Calculated properties

Ba3Cu2O5, (010) film, about 8 Å thick (on the ordered crystal's own axes), with Pb for the outermost Ba
functional: HSE06
net magnetic moment: 0.10 μB per atom